First-principles data

Task: estimate the DFT (PBE) result for ordered Ta0.5Nb0.5P (Imm2, no. 44) (+1.2% (010) biaxial strain).
Answer: cell parameter a 3.373 Å, cell length b 3.314 Å, c lattice constant 11.56 Å, volumetric mass density 8.630 g/cm^3, average nearest-neighbor distance 2.549 Å and minimum distance from Ta to its nearest neighbors 2.544 Å